Calculated properties

| Compound | Symmetry | System | Theory | Remark | Result | experimental value |
|---|---|---|---|---|---|---|
| gallium tantalate (GaTaO4) | Cmmm, #65 | - | TASK | - | hole mass (harmonic mean over directions) 1.731 m_e | - |
| ordered InO3Br0.5Cl0.5 | R3m, #160 | - | DFT (r2SCAN) | - | mean electron effective mass 0.73 m_e | - |
| AuW3 | Pm-3n, #223 | +1.6% uniaxial strain along [111], other dimensions held | HISS | - | energy relative to the unstrained cell 3.626 meV/atom; uniaxial stress, positive in tension 4.490 GPa | - |
| Rh4LiGaGe2 | P4/mmm | - | DFT-PBEsol | - | density of states within about 0.2 eV of the Fermi level 0.430 states/eV per atom | - |
| ordered Cd0.2Hg0.8S0.2Te0.8 | Imm2, #44 | - | PET-OMAD-S (machine-learned potential) | without LO-TO splitting | highest zone-center phonon frequency 232 cm-1 | - |
| AuBe5-type Ni5U | - | +3% biaxial strain in the (111) plane | DFT (r2SCAN) | - | lowest optical phonon at the zone centre (negative if imaginary) 78.90 cm⁻¹ | - |
| CaPdSn | P21/c | - | HSE12s | - | volume 24.4 Å³/atom | - |
| cubic Laves phase Pt2Pu | - | - | MACE-MPA-0 (machine-learned potential) | - | bulk modulus 158 GPa | - |
| Mo4Nb2Ta | R3m, #160 | - | PET-OMAD-S (machine-learned potential) | without LO-TO splitting | highest zone-center phonon frequency 229 cm-1 | - |
| Co3Mn4Pd | P4/mmm, #123 | - | DFT (r2SCAN) | - | net magnetic moment 2.16 μB/atom | - |
| Au2AsBi | I-42d | - | BEEF-vdW | doubtful: it includes the strain energy of another functional's geometry | formation energy 0.18 eV/atom | - |
| Mg2IrZnO6 | R3 | +3% shear strain between [11-20] and [0001] | MACE-MPA-0 (machine-learned potential) | - | energy relative to the unstrained cell 0.930 meV/atom; shear stress 0.907 GPa | - |
| CsPdRbSe2 | Imm2, #44 | - | PET-OMat-S (machine-learned potential) | - | energy relative to the C2/m order with 71% unlike pairs 0.285 meV/atom | - |
| ordered Zr0.5Ti1.5Pd2InSb | C2, #5 | - | DFT (r2SCAN) | doubtful | mean electron effective mass 1.13 m_e | - |
| CrRuSb2 | Pmc2_1, #26 | - | DFT-PBEsol | - | formation energy 0.00 eV/atom | - |
| IrPd3Y2 | R-3m, #166 | - | TASK | - | density of states within about 0.2 eV of the Fermi level 0.696 states/eV per atom | - |
| Al2Co5Ti3 | P4/mmm, #123 | +2.4% biaxial strain in the (001) plane, other dimensions held | DFT (r2SCAN) | - | density of states within about 0.2 eV of the Fermi level 0.360 states/eV per atom; spin polarisation near the Fermi level 81.20 %; largest spin moment on one atom 1.373 μB | - |
| AlPd2 | P6_3/mmc, #194 | - | DFT (r2SCAN) | - | density 9.159 g/cm³; mean distance to the nearest neighbour 2.561 Å; lattice constant a 4.280 Å; lattice constant c 5.482 Å; mean distance from the Al site to its 11 nearest neighbours 2.713 Å | AlPd2 (Pnma): density 9.339 g/cm³ (X-ray) |
| La4AuAg2In | R-3m | - | hybrid DFT (HSE06) | - | density of states within about 0.2 eV of the Fermi level 0.571 states/eV per atom | - |
| AgNi3Cu2 | P-3m1 | on the lattice of CoNi3Cu2 | DFT-PBEsol | - | bulk modulus 283 GPa | - |
| MgMnNb6 | Pm-3, #200 | - | DFT (r2SCAN) | - | bulk modulus 169 GPa | - |
| carbon dioxide (CO2) | P4_2/mnm, #136 | at 3 GPa | HSE06+D3 | - | lowest optical phonon at the zone centre (negative if imaginary) 126.1 cm⁻¹ | - |
| KLaO6Sn2 | I-42m, #121 | +2% biaxial strain in the (001) plane | DFT-PBEsol | - | energy relative to the unstrained cell 8.183 meV/atom; mean in-plane stress, positive in tension 5.057 GPa | - |
| V8Ga4BC3 | R3m | -1.6% biaxial strain in the (0001) plane | v2-sregTM | - | density of states within about 0.4 eV of the Fermi level 0.488 states/eV per atom | - |